First-principles data

formula & space group & system & method & remark & bond-stretching force constant k between Zn and its nearest N neighbor [eV/Å²] & bond-stretching force constant between zinc and each of its 2nd to 4th closest nitrogen atoms [eV/Å²] \\
\hline
BN & F-43m & Zn on B's site, charge +1, 2 unpaired electrons & r2SCAN & rough, as its spin state depends on the k-points; sensitive to a small gap between the defect's levels & 21.2 & 14.4 \\